DFT results

orthorhombic CGeSi₂ (Pmn2₁, orthorhombic); RPBE (remark: doubtful: it includes the strain energy of another functional's geometry); ΔEf 0.19 eV atom⁻¹
Zn3CdTe4 (Pm-3m); PET-OMAD-S (machine-learned potential); ΔEf -0.17 eV atom⁻¹